Calculated properties

C13H9AuCl3N (space group P-1), 197Au Mössbauer spectrum by r²SCAN+rVV10 => Au quadrupole splitting 1.38 mm/s, principal component of the electric field gradient at the gold site 12.3 ×10²¹ V/m², EFG asymmetry parameter η at the Au site 0.60
AuGeTe (space group Pca2_1), 197Au Mössbauer spectroscopy by r2SCAN meta-GGA => Au quadrupole splitting 0.47 mm/s, principal component of the electric field gradient at the gold site 4.04 ×10²¹ V/m², EFG asymmetry parameter η at the Au site 0.79
CoIr (space group P4/mmm), 193Ir Mössbauer spectrum by r2SCAN meta-GGA => Ir quadrupole splitting 1.80 mm/s, principal component of the electric field gradient at the iridium site 11.6 ×10²¹ V/m², EFG asymmetry parameter η at the Ir site 0.00
Zr5Ir3 (space group P6_3/mcm), 193Ir Mössbauer spectroscopy by r2SCAN meta-GGA => Ir quadrupole splitting 0.33 mm/s, principal component of the electric field gradient at the iridium site 2.14 ×10²¹ V/m², EFG asymmetry parameter η at the Ir site 0.09
Nb14IrGa (space group Cmmm), 193Ir Mössbauer spectrum by r2SCAN meta-GGA => Ir quadrupole splitting 2.12 mm/s, principal component of the electric field gradient at the iridium site 13.6 ×10²¹ V/m², EFG asymmetry parameter η at the Ir site 0.26
Fe2Ni2Ir (space group C2/m), 193Ir Mössbauer spectrum by r2SCAN meta-GGA => Ir quadrupole splitting -0.83 mm/s, principal component of the electric field gradient at the iridium site -5.13 ×10²¹ V/m², EFG asymmetry parameter η at the Ir site 0.54
TaNbAu (space group P21/m), 197Au Mössbauer spectrum by r2SCAN meta-GGA => Au quadrupole splitting 0.72 mm/s, principal component of the electric field gradient at the gold site 6.76 ×10²¹ V/m², EFG asymmetry parameter η at the Au site 0.22
Ca2Ir2Sn2B (space group C2/m), 193Ir Mössbauer spectroscopy by r2SCAN meta-GGA => Ir quadrupole splitting 0.89 mm/s, principal component of the electric field gradient at the iridium site 5.74 ×10²¹ V/m², EFG asymmetry parameter η at the Ir site 0.22
La2IrGa2 (space group C2/m), 193Ir Mössbauer spectroscopy by r2SCAN meta-GGA => Ir quadrupole splitting 2.99 mm/s, principal component of the electric field gradient at the iridium site 17.9 ×10²¹ V/m², EFG asymmetry parameter η at the Ir site 0.73
MnPtAuZn (space group I-4m2), 197Au Mössbauer spectroscopy by r2SCAN meta-GGA => Au quadrupole splitting -1.55 mm/s, principal component of the electric field gradient at the gold site -14.5 ×10²¹ V/m², EFG asymmetry parameter η at the Au site 0.15
Ca2IrSn2 (space group C2/m), 193Ir Mössbauer spectrum by r2SCAN meta-GGA => Ir quadrupole splitting 2.54 mm/s, principal component of the electric field gradient at the iridium site 16.1 ×10²¹ V/m², EFG asymmetry parameter η at the Ir site 0.37
AuRhSe2 (space group R-3m), 197Au Mössbauer spectrum by r2SCAN meta-GGA => Au quadrupole splitting -4.43 mm/s, principal component of the electric field gradient at the gold site -41.8 ×10²¹ V/m², EFG asymmetry parameter η at the Au site 0.00
La6IrGe2 (space group P-62m), 193Ir Mössbauer spectroscopy by r2SCAN meta-GGA => Ir quadrupole splitting 1.44 mm/s, principal component of the electric field gradient at the iridium site 9.33 ×10²¹ V/m², EFG asymmetry parameter η at the Ir site 0.00
LaAuSi3 (space group P2/m), 197Au Mössbauer spectroscopy by r2SCAN meta-GGA => Au quadrupole splitting -1.57 mm/s, principal component of the electric field gradient at the gold site -14.7 ×10²¹ V/m², EFG asymmetry parameter η at the Au site 0.21
La4Ir2Br (space group R-3m), 193Ir Mössbauer spectroscopy by r²SCAN+rVV10 => Ir quadrupole splitting -1.66 mm/s, principal component of the electric field gradient at the iridium site -10.8 ×10²¹ V/m², EFG asymmetry parameter η at the Ir site 0.00
Sc5IrPt2 (space group Pbam), 193Ir Mössbauer spectrum by r2SCAN meta-GGA => Ir quadrupole splitting -6.37 mm/s, principal component of the electric field gradient at the iridium site -40.2 ×10²¹ V/m², EFG asymmetry parameter η at the Ir site 0.41
AuGaSe2 (space group I-42m), 197Au Mössbauer spectroscopy by r²SCAN+rVV10 => Au quadrupole splitting -5.60 mm/s, principal component of the electric field gradient at the gold site -50.3 ×10²¹ V/m², EFG asymmetry parameter η at the Au site 0.55
CaScAgAu (space group P4mm), 197Au Mössbauer spectroscopy by r2SCAN meta-GGA => Au quadrupole splitting -0.90 mm/s, principal component of the electric field gradient at the gold site -8.48 ×10²¹ V/m², EFG asymmetry parameter η at the Au site 0.00
YAuSi2 (space group P2_1/m), 197Au Mössbauer spectroscopy by r2SCAN meta-GGA => Au quadrupole splitting -1.97 mm/s, principal component of the electric field gradient at the gold site -16.8 ×10²¹ V/m², EFG asymmetry parameter η at the Au site 0.82
Na3Ca2AuO6 (space group C2/m), 197Au Mössbauer spectroscopy by r2SCAN meta-GGA => Au quadrupole splitting -0.30 mm/s, principal component of the electric field gradient at the gold site -2.83 ×10²¹ V/m², EFG asymmetry parameter η at the Au site 0.23
MgIr2Ga3 (space group Cmmm), 193Ir Mössbauer spectroscopy by r2SCAN meta-GGA => Ir quadrupole splitting -1.60 mm/s, principal component of the electric field gradient at the iridium site -10.4 ×10²¹ V/m², EFG asymmetry parameter η at the Ir site 0.10
IrZn2 (space group Cmcm), 193Ir Mössbauer spectroscopy by r2SCAN meta-GGA => Ir quadrupole splitting -2.48 mm/s, principal component of the electric field gradient at the iridium site -16.1 ×10²¹ V/m², EFG asymmetry parameter η at the Ir site 0.14
Zr4Mn3Ir (space group P2/m), 193Ir Mössbauer spectroscopy by r2SCAN meta-GGA => Ir quadrupole splitting 0.56 mm/s, principal component of the electric field gradient at the iridium site 3.48 ×10²¹ V/m², EFG asymmetry parameter η at the Ir site 0.53
Pd8Au2B (space group Imm2), 197Au Mössbauer spectroscopy by r2SCAN meta-GGA => Au quadrupole splitting 0.16 mm/s, principal component of the electric field gradient at the gold site 1.50 ×10²¹ V/m², EFG asymmetry parameter η at the Au site 0.34